Computed values

According to an optimally tuned hybrid (PBE-based, with a spin-orbit correction), hexagonal GaSr$_{3}$Na$_{3}$P$_{4}$ [P6$_{3}$mc] has a theoretical band gap indirectness (E$_{dir}$ − E$_{g}$) from the optimally tuned hybrid of 0.00 eV.
At the r2SCAN level, orthorhombic Lu$_{2}$CaO$_{4}$(302) surface [Pnma] shows a specific surface energy of 1.28 J/m^2.
According to r2SCAN, orthorhombic PdNiSi$_{2}$ [Pmn2$_{1}$] has a mean E$_{vac}$ for a set of vacancies of 0.90 eV.
According to r²SCAN+rVV10, LuIn7Se20 [Cm] has a magnetic moment per atom of 0.00 Bohr magnetons per atom.
At the r2SCAN level, TiNb2AlB8 [P6/mmm] shows a mass per unit volume of 5.41 g/cm^3, an energy relative to competing phases of 22 meV/atom, a cohesive energy E$_{c}$ of 6.54 eV/atom and a DOS at the Fermi level of 0.21 per eV per atom.
According to r2SCAN, famatinite-type Ga$_{0.75}$Al$_{0.25}$As(001) surface has a specific surface energy of 0.96 J/m^2.
In the lab, Sn4P3 (R-3m) shows a density of 5.87 g/cm³ (As3Sn4 type, X-ray diffraction). According to PBEsol, rhombohedral Sn$_{4}$P$_{3}$ [R$\bar{3}$m] has a mass per unit volume of 5.96 g/cm^3, an energy relative to competing phases of -19 meV/atom and a DOS at the Fermi level of 0.27 per eV per atom.
At the r2SCAN level, Mn3Fe [Pmmm] shows a lowest formation energy of an A$_{B}$ + B$_{A}$ antisite defect pair of 0.38 eV.
At the r2SCAN level, YZr2N3 [P-3m1] shows a formation energy of -1.96 eV/atom.
According to r²SCAN+rVV10, the (100) surface of rock-salt SrO [Fm-3m] has a specific surface energy of 0.76 J/m^2.
At the r²SCAN+rVV10 level, Y4BCl5 [C2/m] shows an average volume per atom of 24.1 Å^3/atom.
According to r²SCAN+rVV10, hexagonal Mn$_{12}$Th$_{2}$P$_{7}$ [P$\bar{6}$] has a formation energy of -0.74 eV/atom.
According to HSE06, monoclinic Al$_{2}$K$_{3}$As$_{3}$ [P2$_{1}$/m] has a theoretical bandgap of 2.01 eV.
At the HSE06 with spin-orbit coupling level, tetragonal PtSe [P4$_{2}$/mmc] shows a theoretical bandgap of 1.07 eV.
At the PBEsol level, double perovskite TaScCa₂O₆ shows a magnetic moment per atom of 0.00 Bohr magnetons per atom.
At the r2SCAN level, the C interstitial (C$_\text{i}$) in orthorhombic Ta$_{2}$S [Pbcm] shows a binding energy of a single interstitial C atom of -0.51 eV, a volume occupied by a single inserted C atom of 6.4 Å3 and a change in total cell magnetisation on addition of one carbon atom of 0.00 Bohr magnetons.
According to the study of doping limits (r²SCAN+rVV10, against HSE06's band edges), orthorhombic ordered GeTe$_{0.8}$Se$_{0.2}$ [Imm2] has an n-type dopability limit below the conduction-band minimum (CBM) of 0.69 eV.
According to r2SCAN, tetragonal ordered W$_{0.4}$Mo$_{0.6}$ [I4/mmm] has a formation energy of 0.00 eV/atom.
According to r²SCAN+U, orthorhombic FePO$_{4}$(001) surface [Pbca] has a specific surface energy of 0.59 J/m^2.
According to r²SCAN+rVV10, the (110) surface of Cd4TeS3 [P-43m] has an electron affinity χ from a semilocal functional of 4.89 eV and an ionization potential (semilocal DFT) of 5.99 eV.
At the r2SCAN level, hexagonal AlV$_{4}$GeC$_{2}$ [P$\bar{6}$m2] shows a magnetic moment per atom of 0.00 Bohr magnetons per atom.
At the r²SCAN+rVV10 level, the (116) surface of Mg2GeSe4 [I-4] (remark: perhaps lowered by a distortion) shows a specific surface energy of 0.62 J/m^2.
At the r2SCAN level, rhombohedral UCdO$_{4}$ shows a mass per unit volume of 9.12 g/cm^3, an energy relative to competing phases of 17 meV/atom and a cohesive energy E$_{c}$ of 5.62 eV/atom.
According to HSE06+D3, kesterite ZnAg$_{2}$SiS$_{4}$ has a formation energy of -0.61 eV/atom.